trigonal InAsO4 (indium arsenate) [P3121] by DFT (r2SCAN) => theoretical smallest direct gap 3.169 eV